Simulation summary

| compound | space group | functional | bulk modulus [GPa] |
|---|---|---|---|
| Re$_{7}$Fe$_{3}$ | P2$_{1}$ | r²SCAN | 299 |